Relaxed structures from a DFT study of Se on O's site in Zn2SnO4 (P4122)

They can include metastable forms and reference structures, such as a clean host or a free molecule. Learned potentials proposed many of the starting structures, and made any amorphous part.

A periodic cell (O63SeSn16Zn32), relaxed in r2SCAN with forces of up to 0.33 eV/Å left:
112
Lattice="6.133 6.133 -8.6148 6.133 -6.133 -8.6148 -6.133 6.133 -8.6148" pbc="T T T"
Zn 4.767 6.121 -23.732
O 6.093 4.572 -23.617
O 4.491 6.028 -21.708
O 4.559 3.192 -21.614
O 7.729 3.189 -21.454
Zn 6.128 4.804 -21.5
Zn 4.042 7.691 -20.83
O 2.934 4.552 -19.489
Sn 7.574 3.028 -19.399
O 6.209 4.504 -19.438
O 6.19 1.546 -19.324
O 2.927 1.577 -19.295
O 9.077 1.566 -19.298
O 2.794 7.69 -19.315
Zn 4.586 4.574 -18.31
O 1.568 0.06 -17.28
O 7.71 0.06 -17.272
O 1.582 2.931 -17.309
O 7.715 2.917 -17.325
O 1.572 6.196 -17.279
O 1.577 9.067 -17.307
O 4.562 0.052 -17.18
O 10.705 0.073 -17.17
Zn 0.013 1.383 -17.225
Sn 3.069 1.433 -17.222
Zn 6.129 1.362 -17.234
Sn 9.199 1.439 -17.227
Zn 0.025 7.515 -17.217
Sn 3.08 7.569 -17.24
O 4.556 2.92 -17.147
O 4.519 6.137 -17.097
Zn 1.569 4.585 -16.152
Zn 7.695 4.536 -16.14
O 3.199 1.579 -15.153
O 9.33 1.604 -15.161
O 3.208 7.712 -15.156
Zn 4.744 -0.005 -15.083
O -0.066 1.585 -15.129
O 6.059 1.562 -15.14
Sn -1.432 3.098 -15.114
Sn 4.69 3.069 -15.083
Zn -1.356 6.141 -15.059
Zn 4.716 6.125 -15.05
O -0.041 7.697 -15.12
Sn -1.402 9.201 -15.058
O 3.214 -1.576 -15
O 6.075 -1.568 -15.018
O -0.045 4.576 -15.014
O 3.202 4.552 -14.987
O 6.074 4.563 -15.019
Zn 1.544 1.572 -13.97
Zn 7.659 1.563 -14.026
Zn 1.575 7.688 -14
O -1.63 3.243 -13.069
O 4.568 -2.932 -13.01
Sn 9.171 -1.492 -12.955
O 4.569 -0.068 -12.979
O 4.574 3.215 -13.012
O -1.561 6.072 -12.966
O 4.574 6.085 -12.973
Sn 3.078 -1.46 -12.943
Zn 6.13 -1.368 -12.924
O 1.606 -0.088 -12.903
O 7.711 -0.057 -12.887
Sn 3.083 4.71 -12.926
Zn 0.013 4.753 -12.906
Zn 6.131 4.759 -12.929
O 1.584 6.081 -12.867
O 7.688 -2.944 -12.832
O 1.62 3.241 -12.837
O 7.715 3.199 -12.835
Zn 4.585 1.559 -11.867
Zn -1.554 7.688 -11.837
O 2.961 -1.605 -10.856
O -3.21 4.549 -10.865
Sn 7.575 -3.059 -10.755
O 6.198 -1.561 -10.828
Zn 7.477 0.01 -10.768
Se -0.219 1.426 -10.816
Sn 7.523 3.089 -10.753
O 0.098 4.627 -10.813
O 2.98 4.587 -10.843
O 6.188 4.603 -10.826
Zn 1.4 6.158 -10.772
O 6.199 -4.557 -10.707
Zn 1.583 -0.104 -10.713
O 2.992 1.59 -10.656
O 6.159 1.583 -10.707
Sn 1.516 3.135 -10.737
Zn 4.598 -1.548 -9.681
Zn -1.544 4.564 -9.71
Zn 4.602 4.582 -9.663
O 1.639 2.934 -8.665
O 1.655 0.036 -8.612
Sn 3.12 1.451 -8.591
O 4.559 -3.202 -8.548
O 4.602 0.06 -8.55
O 4.6 2.939 -8.511
O -1.622 2.959 -8.5
Zn 0.071 1.294 -8.443
Zn -4.566 4.574 -7.53
Zn 1.56 4.576 -7.532
O -0.058 1.562 -6.476
O 3.236 1.573 -6.523
Sn -1.439 3.068 -6.461
O 3.204 -1.549 -6.396
O 3.199 4.513 -6.4
Zn 1.584 1.561 -5.382
Sn 3.053 -1.41 -4.324
O 1.557 -0.049 -4.255
Zn -1.542 1.565 -3.227
Zn 1.394 0.018 -2.151

A periodic cell (O63SeSn16Zn32, charge +2), relaxed in r2SCAN with forces of up to 0.20 eV/Å left:
112
Lattice="6.133 6.133 -8.6148 6.133 -6.133 -8.6148 -6.133 6.133 -8.6148" pbc="T T T"
Zn 4.774 6.12 -23.741
O 6.101 4.568 -23.621
O 4.498 6.019 -21.725
O 4.56 3.185 -21.623
O 7.757 3.153 -21.48
Zn 6.135 4.766 -21.536
Zn 3.9 7.671 -20.936
O 6.246 4.461 -19.488
O 2.942 4.569 -19.51
Sn 7.599 2.977 -19.422
O 6.186 1.52 -19.326
O 9.075 1.528 -19.286
O 2.934 1.597 -19.295
O 2.763 7.738 -19.35
Zn 4.604 4.427 -18.467
O 4.849 6.498 -17.844
O 1.562 0.083 -17.282
O 7.691 0.06 -17.269
O 7.706 2.92 -17.334
O 1.581 2.961 -17.309
O 1.713 6.208 -17.285
Sn 3.108 7.677 -17.299
O 1.595 9.094 -17.312
O 4.549 0.085 -17.164
O 10.696 0.079 -17.157
Zn 0.001 1.401 -17.227
Zn 6.124 1.383 -17.237
Sn 9.187 1.438 -17.21
Sn 3.053 1.463 -17.221
O 4.539 2.974 -17.156
Zn 0.074 7.482 -17.202
Zn 7.697 4.529 -16.141
Zn 1.564 4.593 -16.146
O 3.194 1.618 -15.154
O 6.041 1.612 -15.154
O 3.293 7.638 -15.228
Zn 4.739 0.034 -15.074
O -0.064 1.583 -15.124
O 9.317 1.611 -15.145
Sn -1.433 3.095 -15.113
Sn 4.676 3.113 -15.093
O 6.017 4.66 -15.077
O -0.01 7.679 -15.136
Sn -1.382 9.188 -15.065
O 3.2 -1.577 -14.999
O 6.072 -1.538 -15.005
O -0.037 4.568 -14.998
O 3.211 4.618 -14.973
Zn -1.349 6.132 -15.035
Zn 4.719 6.195 -14.847
Zn 1.55 1.545 -13.994
Zn 7.63 1.571 -14.04
Zn 1.596 7.636 -14.004
O -1.63 3.216 -13.053
O 4.553 -2.928 -12.996
Sn 9.166 -1.494 -12.982
O 4.551 -0.057 -12.982
O 4.552 3.211 -13.01
O -1.56 6.053 -12.954
Sn 3.065 -1.453 -12.937
Zn 6.126 -1.35 -12.91
O 7.722 -0.04 -12.892
Zn -0.009 4.723 -12.89
Sn 3.053 4.663 -12.883
Zn 6.124 4.759 -12.912
O 1.567 6.035 -12.853
O 4.541 6.054 -12.87
O 7.685 -2.93 -12.831
O 1.58 -0.07 -12.843
O 7.68 3.215 -12.847
O 1.552 3.152 -12.74
Zn 4.562 1.553 -11.856
Zn -1.556 7.678 -11.845
O 2.971 -1.632 -10.854
O -3.225 4.551 -10.856
Sn 7.577 -3.045 -10.754
O 6.213 -1.538 -10.828
Zn 7.486 0.024 -10.777
Sn 7.476 3.109 -10.761
O 0.065 4.545 -10.784
O 2.943 4.549 -10.804
O 6.16 4.622 -10.814
O 6.206 -4.541 -10.698
Zn 1.601 -0.161 -10.675
Se -0.435 1.193 -10.72
O 6.135 1.58 -10.683
Sn 1.49 3.116 -10.658
Zn 1.375 6.12 -10.75
O 2.912 1.561 -10.648
Zn 4.614 -1.575 -9.688
Zn -1.583 4.618 -9.692
Zn 4.583 4.598 -9.642
O 1.644 0.066 -8.605
Sn 3.179 1.425 -8.589
O 1.621 2.909 -8.618
O 4.553 -3.207 -8.545
O 4.642 0.034 -8.55
O 4.604 2.929 -8.518
O -1.516 2.962 -8.492
Zn 0.266 1.445 -8.219
Zn -4.574 4.607 -7.542
Zn 1.561 4.617 -7.501
O 3.25 1.558 -6.524
O 3.201 -1.553 -6.39
Sn -1.44 3.11 -6.43
O 3.207 4.495 -6.417
O -0.073 1.576 -6.345
Zn 1.647 1.562 -5.316
Sn 3.047 -1.42 -4.318
O 1.55 -0.061 -4.244
Zn -1.539 1.577 -3.188
Zn 1.389 0.029 -2.146

A periodic cell (O63SeSn16Zn32, charge +2, atomic moments summing to 1.6 μB), relaxed in r2SCAN with forces of up to 0.43 eV/Å left:
112
Lattice="6.133 6.133 -8.6148 6.133 -6.133 -8.6148 -6.133 6.133 -8.6148" pbc="T T T"
Zn 4.767 6.12 -23.739
O 6.094 4.572 -23.624
O 4.511 6.025 -21.699
O 4.574 3.198 -21.615
O 7.719 3.207 -21.453
Zn 6.135 4.763 -21.538
Zn 3.867 7.668 -20.949
O 2.942 4.564 -19.487
Sn 7.579 3.026 -19.396
O 6.231 4.577 -19.433
O 2.93 1.584 -19.302
O 6.185 1.562 -19.327
O 9.068 1.567 -19.301
O 2.816 7.691 -19.311
Zn 4.571 4.549 -18.318
O 1.568 0.066 -17.287
O 7.703 0.053 -17.291
O 1.582 2.94 -17.307
O 7.71 2.928 -17.328
O 1.6 6.191 -17.277
O 1.591 9.073 -17.308
O 4.56 0.057 -17.179
O 10.703 0.079 -17.165
Zn 0.013 1.389 -17.23
Sn 3.064 1.44 -17.233
Zn 6.127 1.368 -17.235
Sn 9.196 1.439 -17.228
O 4.555 2.933 -17.151
O 4.614 6.21 -17.17
Zn 0.031 7.503 -17.213
Sn 3.064 7.587 -17.232
Zn 7.694 4.541 -16.136
Zn 1.561 4.576 -16.145
O 3.201 1.586 -15.161
O 6.052 1.568 -15.152
O 9.327 1.598 -15.157
O 3.225 7.707 -15.165
Zn 4.745 0.004 -15.087
O -0.066 1.58 -15.125
Sn -1.432 3.091 -15.118
Sn 4.694 3.075 -15.086
O -0.036 7.693 -15.128
Sn -1.399 9.197 -15.063
O 3.206 -1.577 -15.002
O 6.075 -1.564 -15.02
O -0.044 4.567 -15.002
O 3.214 4.58 -14.993
O 6.066 4.585 -15.028
Zn -1.352 6.134 -15.047
Zn 4.712 6.134 -15.028
Zn 1.555 1.57 -14.008
Zn 7.639 1.559 -14.046
Zn 1.57 7.679 -13.994
O 4.555 -2.925 -13.001
Sn 9.174 -1.501 -12.954
O 4.561 -0.059 -12.981
O -1.62 3.208 -13.049
O 4.563 3.218 -13.013
O -1.554 6.055 -12.958
O 4.569 6.086 -12.97
Sn 3.077 -1.449 -12.944
Zn 6.133 -1.362 -12.922
O 7.734 -0.045 -12.88
Zn 0.013 4.742 -12.91
Sn 3.08 4.71 -12.92
Zn 6.133 4.764 -12.926
O 1.575 6.071 -12.852
O 7.686 -2.935 -12.832
O 1.579 -0.051 -12.826
O 1.606 3.205 -12.81
O 7.728 3.18 -12.832
Zn 4.596 1.564 -11.871
Zn -1.563 7.68 -11.843
O 2.968 -1.601 -10.853
O -3.204 4.54 -10.857
Sn 7.577 -3.057 -10.754
O 6.208 -1.549 -10.831
Zn 7.486 0.007 -10.764
Se -0.317 1.332 -10.825
Sn 7.521 3.096 -10.753
O 0.09 4.548 -10.806
O 2.995 4.593 -10.834
O 6.188 4.605 -10.831
Zn 1.38 6.151 -10.771
O 6.198 -4.549 -10.707
Zn 1.65 -0.136 -10.704
O 2.946 1.556 -10.661
O 6.164 1.579 -10.697
Sn 1.568 3.151 -10.736
Zn 4.621 -1.56 -9.679
Zn -1.563 4.586 -9.7
Zn 4.62 4.6 -9.655
O 1.612 0.06 -8.651
O 1.589 2.895 -8.677
Sn 3.135 1.436 -8.579
O 4.557 -3.204 -8.549
O 4.601 0.049 -8.548
O -1.542 2.907 -8.529
O 4.581 2.936 -8.521
Zn 0.112 1.383 -8.366
Zn -4.574 4.593 -7.544
Zn 1.561 4.588 -7.528
O 3.23 1.57 -6.523
O 3.204 -1.555 -6.389
O -0.058 1.564 -6.439
Sn -1.435 3.079 -6.44
O 3.202 4.512 -6.402
Zn 1.598 1.557 -5.347
Sn 3.053 -1.418 -4.316
O 1.56 -0.06 -4.247
Zn -1.541 1.565 -3.218
Zn 1.392 0.027 -2.152

A periodic cell (O63SeSn16Zn32, charge +4), relaxed in r2SCAN with forces of up to 0.21 eV/Å left:
112
Lattice="6.133 6.133 -8.6148 6.133 -6.133 -8.6148 -6.133 6.133 -8.6148" pbc="T T T"
Zn 4.787 6.126 -23.853
Zn 6.324 4.595 -21.782
O 4.634 3.26 -21.637
Sn 3.087 4.627 -21.518
O 7.746 3.214 -21.438
O 4.739 6.128 -21.359
Zn 3.448 7.807 -21.107
Se 5.34 6.332 -19.638
O 2.898 4.551 -19.459
Sn 7.622 3.078 -19.385
O 6.001 4.663 -19.443
O 2.924 1.606 -19.298
O 9.063 1.603 -19.31
O 6.191 1.662 -19.344
O 2.869 7.741 -19.247
Zn 4.225 4.521 -18.024
O 1.537 0.068 -17.294
O 7.69 0.084 -17.308
Zn 6.101 1.386 -17.27
O 1.584 2.944 -17.309
O 7.702 2.979 -17.337
O 1.616 6.189 -17.255
O 1.601 9.073 -17.273
O 4.557 0.045 -17.2
O 10.696 0.101 -17.227
Sn 3.045 1.407 -17.218
Sn 9.191 1.458 -17.246
Zn 0.032 7.499 -17.201
Sn 3.085 7.59 -17.181
O 4.536 2.89 -17.11
O 4.621 6.212 -17.084
Zn 1.545 4.571 -16.128
O 6.024 1.55 -15.186
Zn 4.732 -0.011 -15.115
O -0.086 1.559 -15.113
O 3.186 1.567 -15.143
O 9.357 1.568 -15.144
Sn -1.426 3.104 -15.106
O -0.05 7.717 -15.126
O 3.232 7.737 -15.126
Sn -1.424 9.201 -15.113
O -0.056 10.721 -15.106
O 3.24 -1.575 -15.003
O 6.113 -1.545 -14.984
O 9.406 -1.496 -14.96
Sn 4.675 3.059 -15.046
O 6.079 4.547 -15.002
O -0.046 4.575 -14.992
O 3.201 4.555 -14.989
Zn -1.351 6.141 -15.039
Zn 4.759 6.139 -15.003
Zn 7.591 1.569 -14.151
Zn 1.542 1.564 -14.002
Zn 1.57 7.658 -14.003
O 4.592 -2.917 -12.986
O 4.625 -0.035 -12.969
O -1.609 3.202 -13.04
O 4.564 3.232 -12.99
O -1.545 6.084 -12.956
O 4.562 6.094 -12.969
Sn 3.159 -1.436 -12.943
Zn 6.186 -1.338 -12.918
O 1.609 -0.099 -12.857
Sn -3.063 4.738 -12.924
Zn -0.005 4.717 -12.905
Sn 3.072 4.733 -12.937
Zn 6.122 4.786 -12.921
O 7.716 -2.899 -12.838
O 7.945 0.073 -12.849
O 7.85 3.081 -12.807
O 1.59 3.178 -12.763
O 1.544 6.065 -12.847
Zn 4.658 1.597 -11.874
Zn -1.572 7.697 -11.833
O 2.944 -1.559 -10.851
O 6.201 -1.531 -10.851
O 6.195 4.59 -10.862
Sn 7.537 -3.066 -10.76
Zn 1.776 0.068 -10.825
O 0.063 4.504 -10.803
O -3.209 4.565 -10.85
O 2.985 4.654 -10.849
Zn 1.355 6.197 -10.797
O 6.19 -4.56 -10.714
Zn 7.494 0.011 -10.713
O 6.191 1.582 -10.671
O 2.956 1.658 -10.674
Sn 7.539 3.109 -10.712
Sn 1.585 3.213 -10.71
Zn 4.628 -1.54 -9.669
Zn -1.58 4.547 -9.685
Zn 4.63 4.615 -9.698
O 1.561 0.099 -8.763
O 1.539 2.906 -8.696
Zn 6.136 -4.716 -8.626
Sn 3.105 1.446 -8.577
O 4.547 -3.187 -8.542
O 4.577 0.072 -8.545
O -1.476 2.867 -8.528
O 4.531 2.963 -8.545
Zn 0.093 1.393 -8.365
Zn -4.52 4.598 -7.573
Zn 1.553 -1.536 -7.529
Zn 1.565 4.649 -7.514
O 3.198 1.617 -6.527
O 3.201 -1.541 -6.389
O -0.034 1.571 -6.41
Sn -1.398 3.078 -6.431
Zn 1.59 1.558 -5.32
O 1.556 -0.07 -4.245
Zn -1.548 1.56 -3.222
Zn 1.394 0.022 -2.155

A periodic cell (O63SeSn16Zn32, charge +1, atomic moments summing to 0.8 μB), relaxed in r2SCAN with forces of up to 0.14 eV/Å left:
112
Lattice="6.133 6.133 -8.6148 6.133 -6.133 -8.6148 -6.133 6.133 -8.6148" pbc="T T T"
Zn 4.772 6.124 -23.733
O 6.095 4.572 -23.619
O 4.508 6.029 -21.699
O 4.564 3.197 -21.616
O 7.726 3.2 -21.458
Zn 6.129 4.768 -21.515
Zn 3.974 7.695 -20.887
O 2.942 4.559 -19.486
Sn 7.571 3.017 -19.399
O 6.228 4.527 -19.437
O 6.185 1.546 -19.327
O 2.927 1.582 -19.299
O 9.073 1.562 -19.3
O 2.807 7.694 -19.314
Zn 4.59 4.566 -18.315
O 1.566 0.064 -17.284
O 7.706 0.051 -17.279
O 1.583 2.937 -17.307
O 7.714 2.913 -17.325
O 1.582 6.192 -17.28
O 1.595 9.068 -17.31
O 4.559 0.051 -17.178
O 10.709 0.073 -17.166
Zn 0.012 1.389 -17.228
Sn 3.067 1.434 -17.228
Zn 6.129 1.361 -17.234
Sn 9.198 1.43 -17.226
Zn 0.026 7.509 -17.218
Sn 3.075 7.564 -17.237
O 4.555 2.926 -17.148
O 4.573 6.178 -17.131
Zn 7.696 4.525 -16.132
Zn 1.565 4.582 -16.149
O 3.2 1.584 -15.157
O 9.333 1.602 -15.158
O 3.216 7.719 -15.165
Zn 4.742 0.001 -15.084
O -0.063 1.586 -15.124
O 6.055 1.564 -15.146
Sn -1.43 3.099 -15.12
Sn 4.694 3.073 -15.082
Zn -1.354 6.14 -15.056
O -0.038 7.699 -15.13
Sn -1.402 9.2 -15.065
O 3.206 -1.575 -15.005
O 6.07 -1.566 -15.022
O -0.044 4.576 -15.011
O 3.209 4.565 -14.993
O 6.071 4.572 -15.02
Zn 4.71 6.128 -15.037
Zn 1.554 1.578 -13.995
Zn 7.651 1.562 -14.038
Zn 1.571 7.685 -14.002
O -1.627 3.241 -13.069
O 4.557 -2.925 -13.008
Sn 9.17 -1.487 -12.952
O 4.558 -0.059 -12.979
O 4.564 3.215 -13.009
O -1.559 6.071 -12.967
O 4.57 6.087 -12.969
Sn 3.073 -1.447 -12.946
Zn 6.129 -1.364 -12.923
O 7.716 -0.049 -12.885
Sn 3.082 4.714 -12.928
Zn 0.009 4.755 -12.911
Zn 6.131 4.765 -12.927
O 1.579 6.078 -12.865
O 7.688 -2.936 -12.833
O 1.577 -0.052 -12.837
O 1.613 3.225 -12.82
O 7.722 3.192 -12.838
Zn 4.585 1.563 -11.863
Zn -1.561 7.685 -11.84
O 2.967 -1.616 -10.856
O -3.205 4.546 -10.864
Sn 7.577 -3.053 -10.755
O 6.201 -1.555 -10.832
Zn 7.479 0.01 -10.77
Se -0.261 1.371 -10.833
Sn 7.523 3.096 -10.758
O 0.095 4.595 -10.809
O 2.983 4.588 -10.841
O 6.188 4.605 -10.829
Zn 1.39 6.156 -10.772
O 6.201 -4.55 -10.707
Zn 1.621 -0.141 -10.675
O 2.956 1.57 -10.656
O 6.161 1.586 -10.702
Sn 1.535 3.145 -10.732
Zn 4.611 -1.556 -9.681
Zn -1.555 4.58 -9.71
Zn 4.61 4.593 -9.663
O 1.593 2.901 -8.666
O 4.557 -3.205 -8.552
O 1.639 0.037 -8.613
O 4.601 0.054 -8.553
Sn 3.125 1.441 -8.583
O -1.549 2.906 -8.542
O 4.583 2.94 -8.52
Zn 0.101 1.312 -8.38
Zn -4.573 4.583 -7.543
Zn 1.559 4.58 -7.527
O 3.232 1.576 -6.523
Sn -1.438 3.076 -6.456
O 3.207 -1.55 -6.396
O -0.06 1.564 -6.443
O 3.2 4.514 -6.399
Zn 1.595 1.562 -5.359
Sn 3.05 -1.406 -4.324
O 1.556 -0.051 -4.249
Zn -1.539 1.567 -3.223
Zn 1.393 0.023 -2.152

A periodic cell (O63SeSn16Zn32, charge +3, atomic moments summing to 0.8 μB), relaxed in r2SCAN with forces of up to 0.27 eV/Å left:
112
Lattice="6.133 6.133 -8.6148 6.133 -6.133 -8.6148 -6.133 6.133 -8.6148" pbc="T T T"
Zn 4.77 6.112 -23.751
O 6.101 4.564 -23.626
O 4.508 6.006 -21.727
O 4.571 3.185 -21.622
Zn 6.143 4.745 -21.56
O 7.74 3.188 -21.463
Zn 3.787 7.65 -21.034
O 2.943 4.567 -19.518
O 6.251 4.552 -19.467
Sn 7.602 3.005 -19.407
O 2.936 1.601 -19.296
O 6.178 1.565 -19.323
O 9.067 1.55 -19.288
O 2.801 7.735 -19.339
Zn 4.578 4.378 -18.472
O 4.856 6.463 -17.841
O 1.557 0.079 -17.288
O 7.684 0.064 -17.288
O 7.7 2.934 -17.331
O 1.583 2.959 -17.313
O 1.714 6.196 -17.285
Sn 3.077 7.677 -17.273
O 1.589 9.095 -17.307
O 4.55 0.081 -17.163
O 10.693 0.079 -17.161
Zn 6.119 1.387 -17.233
Sn 9.186 1.441 -17.215
Sn 3.048 1.453 -17.221
O 4.537 2.964 -17.152
Zn 0.069 7.477 -17.206
Zn 7.698 4.534 -16.129
Zn 1.562 4.58 -16.141
O 3.19 1.615 -15.153
O 6.034 1.613 -15.158
O 3.288 7.648 -15.212
Zn 4.739 0.035 -15.074
O -0.067 1.576 -15.126
O 9.314 1.603 -15.145
Sn -1.432 3.09 -15.117
Sn 4.671 3.113 -15.088
O 6.015 4.661 -15.077
O -0.007 7.679 -15.135
Sn -1.382 9.183 -15.069
O 3.195 -1.575 -14.997
O 6.075 -1.536 -15.008
O -0.035 4.56 -14.99
O 3.211 4.624 -14.97
Zn -1.339 6.127 -15.032
Zn 4.718 6.197 -14.835
Zn 7.613 1.579 -14.055
Zn 1.543 1.555 -14.002
Zn 1.58 7.652 -13.981
O 4.543 -2.917 -12.992
Sn 9.166 -1.509 -12.992
O 4.553 -0.047 -12.98
O -1.626 3.194 -13.046
O 4.556 3.22 -13.008
Sn 3.068 -1.437 -12.936
Zn 6.131 -1.341 -12.911
O 7.749 -0.024 -12.888
Zn -0.001 4.711 -12.891
Sn 3.058 4.678 -12.881
Zn 6.128 4.762 -12.913
O -1.549 6.041 -12.949
O 4.545 6.063 -12.864
O 7.679 -2.926 -12.835
O 1.562 -0.046 -12.798
O 7.698 3.199 -12.84
O 1.561 6.044 -12.834
O 1.561 3.154 -12.74
Zn 4.59 1.567 -11.862
Zn -1.564 7.669 -11.85
O -3.215 4.547 -10.851
Sn 7.572 -3.049 -10.759
O 2.972 -1.609 -10.848
O 6.221 -1.529 -10.833
Zn 7.505 0.021 -10.772
Sn 7.495 3.112 -10.757
O 0.062 4.494 -10.778
O 2.967 4.575 -10.804
O 6.172 4.618 -10.821
Zn 1.355 6.134 -10.754
O 6.203 -4.541 -10.699
Zn 1.652 -0.142 -10.683
Se -0.524 1.118 -10.711
O 2.914 1.551 -10.651
O 6.16 1.576 -10.686
Sn 1.552 3.138 -10.669
Zn 4.631 -1.582 -9.685
Zn -1.589 4.615 -9.682
Zn 4.607 4.602 -9.645
Zn 6.133 -4.733 -8.615
O 1.633 0.065 -8.636
Sn 3.184 1.418 -8.583
O 1.614 2.896 -8.637
O 4.551 -3.209 -8.545
O 4.643 0.028 -8.55
O -1.508 2.925 -8.506
O 4.604 2.924 -8.524
Zn 0.27 1.437 -8.201
Zn -4.579 4.613 -7.547
Zn 1.56 4.622 -7.513
O 3.245 1.552 -6.523
O 3.204 -1.556 -6.383
Sn -1.433 3.113 -6.425
O 3.205 4.489 -6.426
O -0.076 1.576 -6.338
Zn 1.643 1.56 -5.307
Sn 3.053 -1.424 -4.31
O 1.555 -0.066 -4.244
Zn -1.543 1.584 -3.183
Zn 1.391 0.032 -2.15

A periodic cell (O63SeSn16Zn32), relaxed in r2SCAN with forces of up to 0.43 eV/Å left:
112
Lattice="6.133 6.133 -8.6148 6.133 -6.133 -8.6148 -6.133 6.133 -8.6148" pbc="T T T"
Zn 4.769 6.127 -23.683
O 4.573 3.189 -21.617
O 4.588 6.07 -21.567
O 7.705 3.198 -21.462
Sn 3.106 4.688 -21.492
Zn 6.141 4.741 -21.549
Zn 4.543 7.69 -20.472
Sn 7.568 3.053 -19.402
O 2.927 4.548 -19.444
O 6.188 4.548 -19.445
O 6.203 1.547 -19.343
O 2.934 1.564 -19.307
O 9.066 1.571 -19.32
O 2.913 7.701 -19.298
Zn 4.58 4.551 -18.311
O 1.568 0.047 -17.285
O 7.691 0.172 -17.266
Sn 9.226 1.483 -17.259
O 1.585 2.91 -17.324
O 7.725 2.952 -17.338
O 1.567 6.181 -17.284
O 1.551 9.053 -17.32
O 4.576 0.056 -17.187
O 10.683 0.058 -17.187
Sn 3.071 1.42 -17.245
Zn 6.116 1.427 -17.248
O 4.532 6.169 -17.182
Zn 0.02 7.511 -17.223
Sn 3.045 7.575 -17.221
O 4.564 2.916 -17.15
Zn 1.558 4.555 -16.167
Zn 1.556 10.687 -16.156
Zn 7.696 4.545 -16.142
Zn 7.685 -1.02 -15.757
O 3.208 1.571 -15.175
O 9.332 1.576 -15.174
O 3.201 7.7 -15.158
Zn 4.683 0.028 -15.059
O -0.065 1.555 -15.142
O 6.078 1.561 -15.124
Sn -1.435 3.061 -15.075
Sn 4.702 3.065 -15.08
Zn -1.357 6.128 -15.062
Zn 4.726 6.126 -15.058
O -0.047 7.691 -15.129
Sn -1.435 9.186 -15.075
O 3.195 -1.588 -14.995
O 3.209 4.549 -15.012
O -0.057 4.556 -15.03
O 6.071 4.564 -15.029
O -0.059 10.686 -15.029
O 6.003 -1.482 -14.902
O 9.395 -1.51 -14.929
Zn 1.559 1.523 -14.034
Zn 7.696 1.593 -13.984
Zn 1.564 7.691 -14.006
O 4.544 -2.938 -13.003
O 4.536 -0.05 -12.953
O -1.59 3.193 -13.018
O 4.556 3.202 -13.018
Zn -0.001 4.79 -12.96
O -1.575 6.069 -12.979
O 4.568 6.061 -12.972
Sn 3.066 -1.455 -12.932
Zn 6.108 -1.356 -12.872
O 1.568 -0.078 -12.894
O 7.724 -0.067 -12.895
O 1.587 3.188 -12.915
Sn 3.07 4.701 -12.949
Zn 6.132 4.763 -12.924
O 1.575 6.073 -12.889
O 7.739 -2.929 -12.837
O 7.701 3.213 -12.834
Zn -1.549 7.676 -11.852
Zn 4.581 7.681 -11.862
Zn 4.576 1.566 -11.847
O 2.934 -1.594 -10.867
Sn 1.401 3.034 -10.899
O -3.213 4.548 -10.856
O 0.027 4.574 -10.924
O 2.925 4.55 -10.902
Sn 7.573 -3.088 -10.777
O 6.209 -1.576 -10.828
Zn 1.391 -0.029 -10.8
Zn 7.518 0 -10.766
O 0.048 1.507 -10.78
Sn 7.557 3.065 -10.767
O 6.176 4.558 -10.821
Zn 1.383 6.099 -10.763
O 6.193 -4.579 -10.717
O 2.925 1.543 -10.71
O 6.197 1.552 -10.728
Zn 4.579 -1.588 -9.723
Zn -1.543 4.565 -9.712
Zn 4.543 4.552 -9.686
O 1.595 -0.017 -8.701
Zn -0.037 1.206 -8.661
Zn 6.135 -4.777 -8.619
O 4.618 0.006 -8.574
Sn 3.129 1.341 -8.63
O 4.581 -3.2 -8.535
O -1.661 2.945 -8.522
O 4.61 2.888 -8.532
Se 1.405 3.145 -8.438
O 3.266 1.512 -6.514
Sn -1.423 3.065 -6.464
O 3.208 -1.588 -6.378
O -0.111 1.52 -6.426
Zn 1.571 1.552 -5.394
Sn 3.068 -1.441 -4.309
O 1.57 -0.066 -4.253
Zn 1.369 -0.018 -2.158
